Simulation summary

Formula & Case & Functional & Remark & Shortest Cl(adsorbate)-In(surface) bond length [Å] & Largest-magnitude change in Si-Cl bond length on adsorption (signed) [Å] & Largest-magnitude change in Si-H bond length on adsorption (signed) [Å] \\
\hline
SiH$_{2}$Cl$_{2}$ adsorbate on a clean In$_{0.5}$Ga$_{0.5}$As(110) substrate & coverage 0.69 per nm², intact & r2SCAN+rVV10 & the alloy is an ordered stand-in; at best metastable, as a reacted form is lower in r2SCAN+rVV10 & 2.98 & 0.041 & -0.006 \\